{"compound": "33R-SiC", "space_group": "R3m, #160", "system": "+3% uniaxial strain along [11-20]", "measured": "unstrained SiC (phase not stated): electron mass = 0.6 m_e", "method": "GFN1-xTB (tight binding)", "m_e* [m_e]": 0.58}
{"compound": "Cd₂ZnMg₃S₃Se₃", "space_group": "Cm, #8", "method": "PET-MAD-S 1.6 (machine-learned potential)", "V/N [Å³/atom]": 24.6}
{"compound": "L12 Pt₃Ti", "system": "+2.4% biaxial strain in the (001) plane, other dimensions held", "method": "DFT (LDA)", "N(E) within ~0.2 eV of E_F [states/eV per atom]": 0.431, "average Fermi velocity [10⁵ m/s]": 2.458}
{"compound": "FeRbBr₄", "space_group": "P4/mmm, #123", "method": "DFT (r2SCAN)", "V/N [Å³/atom]": 35.6}
{"compound": "SnPbNF", "system": "2D sheet, -1.2% biaxial strain in its plane", "method": "DFT (PBEsol)", "nearest-neighbor distance averaged over all atoms [Å]": 2.269, "thickness between the outermost atoms [Å]": 2.545, "shortest Pb–X distance (X in the first shell) [Å]": 2.373, "maximum first-shell bond length around lead [Å]": 2.420}
{"compound": "Cs2CoSe2O6", "space_group": "C2/m", "method": "DFT (r2SCAN)", "net magnetization [μB per atom]": 0.00}
{"compound": "ZnIr", "space_group": "P6₃/mmc, #194", "system": "on the lattice of IrSn", "method": "DFT (PBEsol)", "remark": "doubtful", "N(E) within ~0.2 eV of E_F [states/eV per atom]": 1.400, "average Fermi velocity [10⁵ m/s]": 3.051}
{"compound": "ZnMgSe₂", "space_group": "P3m1, #156", "method": "MACE-MPA-0 (machine-learned potential)", "bulk modulus K [GPa]": 50}
{"compound": "La2HfGeO7", "space_group": "Cm", "system": "at 5 GPa", "method": "DFT (PBE)", "m_e* [m_e]": 0.72}
{"compound": "Sr₂SbH", "space_group": "P4/mmm, #123", "system": "on the lattice of Sr2SbF", "method": "DFT (PBE)", "remark": "doubtful", "N(E) within ~0.2 eV of E_F [states/eV per atom]": 0.019}
{"compound": "Ge₉Si", "space_group": "I4̄m2, #119", "method": "Tersoff (force field)", "lowest zone-center optical phonon frequency (negative if imaginary) [1/cm]": 81.54}
{"compound": "Mo₂WZrN₄", "space_group": "P3̄m1, #164", "method": "DFT (PBEsol)", "calculated energy band gap [eV]": 0.00}